Calculated properties

| Crystal | Symmetry | Case | Method | Remark | Result |
|---|---|---|---|---|---|
| Al$_3$As$_2$Ga$_3$Sb$_4$ | Pmm2, no. 25 | Si replacing As, substitution level 1/8 | DFT (PBEsol) | doubtful | substitution energy E$_{sub}$ 1.14 eV |
| CaO$_6$Sr$_5$(010) | C2/m, no. 12 | slab thickness = 10.8 Å | r²SCAN+D3(BJ) | - | electron affinity χ 0.92 eV |
| Sn4S3Se2Te3 | Cm | Sb substituting for Sn (next to 3 S, 2 Se and 1 Te), 1 in 8 | DFT (PBEsol) | - | electronic density of states near the Fermi level (within about 0.4 eV) 0.326 states/eV per atom |
| LaLuO$_2$ | R$\bar{3}$m, no. 166 | - | r2SCAN meta-GGA | - | lattice constant a 3.396 Å; c lattice constant 18.08 Å; mass per unit volume 9.543 g/cm^3; mean nearest-neighbour (NN) spacing 2.376 Å; minimum interatomic distance 2.262 Å |
| Co$_7$Ir$_5$Rh$_2$ | P3m1, no. 156 | - | PBEsol+DMFT | - | largest local d moment surviving at long times in the paramagnet 1.046 μB; largest instantaneous d-shell magnetic moment 1.736 μB |
| AlS$_2$Sn(100) | I4/mcm, no. 140 | slab thickness = 11.7 Å | r²SCAN+SOC | doubtful | electronic density of states near the Fermi level (within about 0.2 eV) 0.216 states/eV per atom |
| Co6CuAg | Pmm2 | - | DFT (PBEsol) | - | electronic density of states near the Fermi level (within about 0.4 eV) 1.039 states/eV per atom; spin polarization near the Fermi level -69.15 %; G$_H$ 79.37 GPa; E$_{Hill}$ 210.5 GPa; frequency of the highest optical mode at Γ in the computed cell 279.6 cm⁻¹; maximum local spin moment 1.778 μB |
| As$_2$IrLaRu | I$\bar{4}$m2, no. 119 | - | DFT (PBEsol) | - | electronic density of states near the Fermi level (within about 0.4 eV) 0.564 states/eV per atom |